Interstitial Ru in rhombohedral LaAlO3 (space group R-3c) was studied in HSE, where its Ru–O nearest-neighbour bond length for charge +4 equals 1.88 Å, its Ru–O nearest-neighbour bond length for charge +3 equals 1.90 Å, its Ru–O nearest-neighbour bond length for charge +2 equals 1.91 Å, its Ru–O nearest-neighbour bond length for charge +1 equals 2.02 Å and its Ru–O nearest-neighbour bond length for charge 0 equals 2.08 Å.